Formula	Case	Functional	Remark	Energy of co-adsorption of both molecules prior to reaction (exothermic negative) [eV]
α-cristobalite SiO2(101) surface with 4.9 single silanols/nm²	etch step (*CH2)(*O)2SiF + HF(g) + NH3(g) → (*CH2)(*O)SiF2 + *OH + NH3(g) (HF breaking the Si-O back bond, with NH3 as the proton's relay; CH2 in place of one of the site's O neighbours), 1.63 nm² slab model	HSE06-D3(BJ)//r2SCAN+rVV10 with a CCSD(T) cluster correction	not checked against measurements; a proton is already shared or passed in the adsorbed state	-1.64
amorphous Si3N4 slab bearing 4.3 NH2 and 4.3 NH per square nanometer of surface	etch step (*N)Si(OH)3 + H2O(g) + H2O(g) → *NH + H2O(g) + Si(OH)4(g) (H2O breaking the last Si-N back bond, with a second H2O as the proton's relay; once the site has reacted with 2 H2O), reaction site: Si, initial bonds to O: 1.63, 1.64 and 1.64 Å, to N: 1.71 Å, bond broken: 1.71 Å, cell area: 1.16 nm²	HSE06-D3(BJ)//r2SCAN+rVV10	not checked against measurements; one patch of a glass that a learned potential made; one site of one small amorphous model; the surface is metastable, as it has a lower form	-1.20
Ge(110), with one H on each top Ge atom	etch step (*Ge)Ge(OH)3 + H2O(g) + NH3(g) → *GeH + Ge(OH)4(g) + NH3(g) (H2O breaking the last Ge-Ge back bond, with NH3 as the proton's relay; once the site has reacted with 2 H2O), 1.36 nm² cell	r2SCAN+rVV10	not checked against measurements	-1.02
Si(110) surface with each topmost Si atom bonded to one H atom	etch step (*Si)(*SiH)Si(OH)2 + H2O(g) + NH3(g) → (*Si)Si(OH)3 + *SiH2 + NH3(g) (H2O breaking the Si-Si chain bond, with NH3 as the proton's relay; once the site has reacted with 1 H2O), 1.25 nm² slab model	r2SCAN+rVV10	not checked against measurements	-1.01